compound	system	functional	rise of the O (at 5.93 fs) [Å]	rise of the O (at 13.09 fs) [Å]	rise of the O (at 22.77 fs) [Å]	rise of the O (at 34.34 fs) [Å]	rise of the O (at 47.28 fs) [Å]	rise of the O (at 63.71 fs) [Å]
O-modified Ge(100) (1.6 O atoms/nm² added to the clean p(2×2) buckled-dimer surface)	recoil ejection of O from the surface, O atom 0.10 Å below the topmost atom, with 2 O-Ge bonds to the surface, 7.325 eV recoil along the outward surface normal, 1.28 nm² cell, 0 K, single trajectory	r2SCAN molecular dynamics	0.54	1.06	1.57	2.06	2.54	3.07